compound	system	method	remark	initial-state Ga 1s binding-energy shift (relative to its element's mean in the defect-free film) [eV]	initial-state Ga 1s binding-energy shift (relative to the same atom without the defect) [eV]
amorphous form of InGaZnO₄	Ga atom (bonded to 4 O; 3.96 Å from the defect) at an O vacancy holding two H (charge +2; as one H on metal and a hydroxyl; the missing O was bonded to 2 Ga and 1 Zn; nearest metals Ga at 2.0 Å, Zn at 2.1 Å, Ga at 2.5 Å, Ga at 3.1 Å and In at 3.4 Å)	r2SCAN	not checked against measurements; a learned potential made the glass; without the cell's charged background, about 0.2 eV higher per unit of positive charge; with the core hole its sign may differ	0.02	0.11